DFT results

Cd$_{2}$MgZn$_{3}$Te$_{6}$ (P1) by r2SCAN → calculated density 5.314 g/cm³, average nearest-neighbor distance ⟨d$_{NN}$⟩ 2.690 Å, lattice constant a 7.740 Å, b-axis length 7.740 Å, c 7.746 Å, Zn–neighbour distance averaged over the 4 closest atoms 2.664 Å
barium metatitanate (P2$_{1}$/m) by r2SCAN → calculated density 4.356 g/cm³, average nearest-neighbor distance ⟨d$_{NN}$⟩ 1.976 Å, lattice constant a 6.158 Å, b-axis length 4.037 Å, c 7.747 Å, cell angle beta (conventional cell) 112.6 °; vs observed: BaTiO3 (P4mm): density = 6.04 g/cm³
CaTlInCl$_{4}$ (Cm) by r2SCAN → calculated density 3.856 g/cm³, average nearest-neighbor distance ⟨d$_{NN}$⟩ 2.816 Å, lattice constant a 13.28 Å, b-axis length 4.073 Å, c 8.808 Å, cell angle beta (conventional cell) 115.0 °
LaZrC (Pmmn) by r2SCAN → calculated density 5.938 g/cm³, average nearest-neighbor distance ⟨d$_{NN}$⟩ 2.394 Å, lattice constant a 3.532 Å, b-axis length 4.681 Å, c 8.191 Å, avg. NN distance at the Zr site (4 neighbors) 2.324 Å
MgLaPd$_{2}$Al (I-4m2) by PBEsol → calculated density 6.665 g/cm³, average nearest-neighbor distance ⟨d$_{NN}$⟩ 2.725 Å, lattice constant a 4.151 Å, c 11.66 Å, avg. NN distance at the Pd site (5 neighbors) 2.619 Å
VMoIr$_{6}$ (Fm-3m) by r2SCAN → calculated density 18.99 g/cm³, average nearest-neighbor distance ⟨d$_{NN}$⟩ 2.719 Å, lattice constant a 7.690 Å, V–neighbour distance averaged over the 12 closest atoms 2.719 Å, Mo–neighbour distance averaged over the 12 closest atoms 2.719 Å
ordered Sc$_{0.75}$Ga$_{0.25}$N (Cmmm) by r2SCAN → calculated density 4.949 g/cm³, average nearest-neighbor distance ⟨d$_{NN}$⟩ 2.193 Å, lattice constant a 6.217 Å, b-axis length 8.975 Å, c 3.135 Å, avg. NN distance at the Ga site (6 neighbors) 2.203 Å
In$_{5}$Sb$_{3}$S$_{3}$ (Pmm2) by r2SCAN → calculated density 4.699 g/cm³, average nearest-neighbor distance ⟨d$_{NN}$⟩ 2.581 Å, lattice constant a 4.395 Å, b-axis length 13.11 Å, c 6.350 Å, average distance from the S site to its first coordination shell 2.531 Å
Cs2RbKH4 (P4/mmm) by r2SCAN → calculated density 2.800 g/cm³, average nearest-neighbor distance ⟨d$_{NN}$⟩ 3.076 Å, lattice constant a 6.152 Å, c 6.179 Å, Rb–neighbour distance averaged over the 6 closest atoms 3.081 Å, Cs–neighbour distance averaged over the 6 closest atoms 3.081 Å
KLiS (P4/nmm) by HSE06 → calculated density 2.002 g/cm³, average nearest-neighbor distance ⟨d$_{NN}$⟩ 2.744 Å, lattice constant a 4.311 Å, c 6.971 Å, avg. NN distance at the K site (9 neighbors) 3.223 Å; vs observed: a = 4.318, c = 6.962 Å (anti-PbFCl)
ordered Al$_{2}$Se$_{1.5}$S$_{1.5}$ (P1) by HSE06 → calculated density 3.074 g/cm³, average nearest-neighbor distance ⟨d$_{NN}$⟩ 2.310 Å, lattice constant a 6.677 Å, b-axis length 6.748 Å, c 7.118 Å, Se–neighbour distance averaged over the 2 closest atoms 2.347 Å
Mg$_{3}$Au$_{2}$Ag (P4/mmm) by r2SCAN → calculated density 9.008 g/cm³, average nearest-neighbor distance ⟨d$_{NN}$⟩ 2.828 Å, lattice constant a 3.279 Å, c 9.852 Å, avg. NN distance at the Au site (14 neighbors) 3.021 Å